DFT results

formula & system & method & remark & E$_{rel}$ of the initial state (ref. charge-neutral passivated site alone and free HCl) [eV] \\
\hline
silicon dangling bond back-bonded to three oxygen atoms near the interface of SiO$_2$ with Si(110) & 4.3 Å into the amorphous SiO2 from interface 2, total charge 0, reaction: Si-H + HCl → Si-Cl + H2 & RPBE & one path at one site in one model; the reactants have a lower arrangement; not checked against measurements & 1.97 \\